DFT results

When AmTiSbO₆ (space group P312, No. 149) is calculated with r²SCAN, the Ti-site Vzz is 1.57 ×10²¹ V/m², the asymmetry parameter η of the Ti EFG tensor is 0.07, the magnitude of the Ti quadrupole coupling constant is 9.39 MHz, the highest NQR transition frequency for Ti is 2.01 MHz, the Sb-site Vzz is 2.24 ×10²¹ V/m² and the asymmetry parameter η of the Sb EFG tensor is 0.06.
We ran r2SCAN+rVV10 on Na₂ZrI₆ (space group R3̄, No. 148) and found that its Na-site Vzz is 0.042 ×10²¹ V/m², its asymmetry parameter η of the Na EFG tensor is 0.00, its magnitude of the Na quadrupole coupling constant is 0.105 MHz, its highest NQR transition frequency for Na is 0.052 MHz, its Zr-site Vzz is -0.77 ×10²¹ V/m² and its asymmetry parameter η of the Zr EFG tensor is 0.00.
When LaNbNi₂Sn₂ (space group Pmn2₁, No. 31) is calculated with r²SCAN, the La-site Vzz is -4.55 ×10²¹ V/m², the asymmetry parameter η of the La EFG tensor is 0.05, the magnitude of the La quadrupole coupling constant is 22.7 MHz, the highest NQR transition frequency for La is 4.86 MHz, the Nb-site Vzz is 3.79 ×10²¹ V/m² and the asymmetry parameter η of the Nb EFG tensor is 0.30.
We ran r²SCAN on CoNi15Al4 (space group P4/mmm) and found that its Co-site Vzz is -3.83 ×10²¹ V/m², its asymmetry parameter η of the Co EFG tensor is 0.00, its magnitude of the Co quadrupole coupling constant is 38.9 MHz and its highest NQR transition frequency for Co is 8.34 MHz.
We ran r²SCAN on MgNiBN (space group P4/nmm) and found that its Mg-site Vzz is -0.36 ×10²¹ V/m², its asymmetry parameter η of the Mg EFG tensor is 0.00, its magnitude of the Mg quadrupole coupling constant is 1.75 MHz, its highest NQR transition frequency for Mg is 0.524 MHz, its Ni-site Vzz is 6.15 ×10²¹ V/m² and its asymmetry parameter η of the Ni EFG tensor is 0.00.
When RbSnCl3 (space group Pnma) is calculated with r2SCAN+rVV10, the Rb-site Vzz is 4.33 ×10²¹ V/m², the asymmetry parameter η of the Rb EFG tensor is 0.29, the magnitude of the Rb quadrupole coupling constant is 14.0 MHz, the highest NQR transition frequency for Rb is 7.09 MHz, the Sn-site Vzz is -15.8 ×10²¹ V/m² and the asymmetry parameter η of the Sn EFG tensor is 0.26.
We ran r2SCAN+rVV10 on SbSeI (space group Pnma, No. 62) and found that its I-site Vzz is -30.7 ×10²¹ V/m², its asymmetry parameter η of the I EFG tensor is 0.57, its magnitude of the I quadrupole coupling constant is 511 MHz and its highest NQR transition frequency for I is 145 MHz.
When RaBr₂F₈ (space group I4̄, No. 82) is calculated with r²SCAN, the Br-site Vzz is -160 ×10²¹ V/m², the asymmetry parameter η of the Br EFG tensor is 0.02, the magnitude of the Br quadrupole coupling constant is 1192 MHz and the highest NQR transition frequency for Br is 596 MHz.
We ran r²SCAN on Y2TiGe2 (space group P4/mbm) and found that its Ge-site Vzz is 9.55 ×10²¹ V/m², its asymmetry parameter η of the Ge EFG tensor is 0.05, its magnitude of the Ge quadrupole coupling constant is 45.3 MHz and its highest NQR transition frequency for Ge is 7.54 MHz.
When Nb₂NiPt₉ (space group P4/mmm, No. 123) is calculated with r²SCAN, the Nb-site Vzz is -0.03 ×10²¹ V/m², the Ni-site Vzz is -11.9 ×10²¹ V/m², the asymmetry parameter η of the Ni EFG tensor is 0.02, the magnitude of the Ni quadrupole coupling constant is 46.6 MHz and the highest NQR transition frequency for Ni is 23.3 MHz.
We ran r²SCAN on La₃Al₂Si₃ (space group Cmcm, No. 63) and found that its Al-site Vzz is -1.12 ×10²¹ V/m², its asymmetry parameter η of the Al EFG tensor is 0.04, its magnitude of the Al quadrupole coupling constant is 3.96 MHz and its highest NQR transition frequency for Al is 1.19 MHz.
We ran r2SCAN+rVV10 on (ClF₂)(BF₄) (space group P2₁/c, No. 14) and found that its B-site Vzz is -0.62 ×10²¹ V/m², its asymmetry parameter η of the B EFG tensor is 0.77, its magnitude of the B quadrupole coupling constant is 0.613 MHz, its highest NQR transition frequency for B is 0.335 MHz, its Cl-site Vzz is -76.5 ×10²¹ V/m² and its asymmetry parameter η of the Cl EFG tensor is 0.23.
We ran r²SCAN on MgZn7Ga12 (space group R-3) and found that its Mg-site Vzz is 1.06 ×10²¹ V/m², its asymmetry parameter η of the Mg EFG tensor is 0.00, its magnitude of the Mg quadrupole coupling constant is 5.10 MHz and its highest NQR transition frequency for Mg is 1.53 MHz.
We ran r²SCAN on Ti₄Zn₃Sn (space group Pmma, No. 51) and found that its Sn-site Vzz is -13.4 ×10²¹ V/m² and its asymmetry parameter η of the Sn EFG tensor is 0.43.
We ran r2SCAN+rVV10 on C₄H₈ClCuOS (space group P2₁/c, No. 14) and found that its Cl-site Vzz is -6.66 ×10²¹ V/m², its asymmetry parameter η of the Cl EFG tensor is 0.34, its magnitude of the Cl quadrupole coupling constant is 13.2 MHz and its highest NQR transition frequency for Cl is 6.70 MHz.
When Sn₂OClF (space group Cmme, No. 67) is calculated with r²SCAN, the Sn-site Vzz is -19.8 ×10²¹ V/m², the asymmetry parameter η of the Sn EFG tensor is 0.56, the O-site Vzz is -0.77 ×10²¹ V/m², the asymmetry parameter η of the O EFG tensor is 0.30, the magnitude of the O quadrupole coupling constant is 0.476 MHz and the highest NQR transition frequency for O is 0.140 MHz.
When In₁₀SnS₁₄ (space group Pm, No. 6) is calculated with r²SCAN, the Sn-site Vzz is -6.06 ×10²¹ V/m² and the asymmetry parameter η of the Sn EFG tensor is 0.52.
We ran r²SCAN on Ta2V4W5 (space group P-1) and found that its Ta-site Vzz is -9.21 ×10²¹ V/m², its asymmetry parameter η of the Ta EFG tensor is 0.56, its magnitude of the Ta quadrupole coupling constant is 706 MHz and its highest NQR transition frequency for Ta is 146 MHz.
When Sc₂Mg (space group C2/m, No. 12) is calculated with r²SCAN, the Mg-site Vzz is -1.15 ×10²¹ V/m², the asymmetry parameter η of the Mg EFG tensor is 0.19, the magnitude of the Mg quadrupole coupling constant is 5.55 MHz and the highest NQR transition frequency for Mg is 1.65 MHz.
When V₁₂CuAl₃ (space group Pmmm, No. 47) is calculated with r²SCAN, the Cu-site Vzz is -0.05 ×10²¹ V/m², the asymmetry parameter η of the Cu EFG tensor is 0.25, the magnitude of the Cu quadrupole coupling constant is 0.245 MHz and the highest NQR transition frequency for Cu is 0.124 MHz.
We ran r²SCAN on Nb4AgAu5 (space group P4/mmm) and found that its Ag-site Vzz is 1.91 ×10²¹ V/m² and its asymmetry parameter η of the Ag EFG tensor is 0.00.
We ran r²SCAN on ScGa7N8 (space group Cm) and found that its Sc-site Vzz is 0.80 ×10²¹ V/m², its asymmetry parameter η of the Sc EFG tensor is 0.33, its magnitude of the Sc quadrupole coupling constant is 4.25 MHz and its highest NQR transition frequency for Sc is 0.902 MHz.
When Ti₄Co₃Zn (space group Pmmm, No. 47) is calculated with r²SCAN, the Zn-site Vzz is -0.21 ×10²¹ V/m², the asymmetry parameter η of the Zn EFG tensor is 0.93, the magnitude of the Zn quadrupole coupling constant is 0.617 MHz and the highest NQR transition frequency for Zn is 0.165 MHz.
We ran r²SCAN on Co₂Ir (space group P6/mmm, No. 191) and found that its Co-site Vzz is 4.21 ×10²¹ V/m², its asymmetry parameter η of the Co EFG tensor is 0.00, its magnitude of the Co quadrupole coupling constant is 42.7 MHz and its highest NQR transition frequency for Co is 9.16 MHz.